Computed values

At the r²SCAN+rVV10 level, MgSb₂ (space group C2/m, no. 12) shows a density of 5.51 g/cm³, an energy above competing phases of 210 meV/atom, a cohesive energy of 2.53 eV/atom and a states at Fermi level of 0.36 per eV per atom.
According to DFT (r2SCAN), a (110) slab of Cr (chromium) (space group Im-3m, no. 229) has a work function of 4.67 eV. As measured, Cr (α, bcc, Im-3m) has a work function of 4.5 eV.
At the DFT (r2SCAN) level, AlSb (aluminum antimonide) shows a density of 4.19 g/cm³, an energy above competing phases of -270 meV/atom and a cohesive energy of 3.34 eV/atom. Experimentally, it has a density of 4.26 g/cm³ (300 K) and a cohesive energy of 652 kJ/mol, or 3.38 eV per atom (heats of formation).
At the G0W0 with spin-orbit coupling level, LuScO₃ (lutetium scandate) (space group P6₃cm, no. 185) shows a calculated band gap of 5.48 eV.
At the hybrid DFT (HSE06) level, GdTa₄O₁₂ (space group Pm, no. 6) shows a calculated least direct gap of 1.57 eV.
At the G0W0@r²SCAN level, CdAlSbS (space group Pmn21) shows a calculated excess of the least direct gap over the band gap by G0W0, before the exciton of 0.02 eV.
According to r²SCAN+U, with PBEsol+U's ε∞, Gd₄Mo₄O₁₁ (space group Pbam, no. 55) has a highest vibration at Γ, with the longitudinal shift of 672 cm⁻¹.
According to DFT (r2SCAN), the (210) surface of Ba2CaIrO6 (space group Fm-3m) has a surface energy of 1.23 J/m².
According to r²SCAN, from the optical spectrum, Ti₃CSe (space group Cmcm, no. 63) has a plasma energy of the free electrons of 2.47 eV.
At the DFT (r2SCAN) level, TlZnAsO₄ (space group P2₁, no. 4) shows a shear modulus of 17 GPa and a Young's modulus of 46 GPa.
According to r²SCAN+rVV10, La₇GeP₅ (space group Cmcm, no. 63) has a formation energy of -1.59 eV per atom.
According to r²SCAN+rVV10, In₂AlAsSe₃ (space group Cm, no. 8) has a lattice thermal conductivity in its best direction at 300 K by the Boltzmann equation in r2SCAN of 7.01 W/(m K).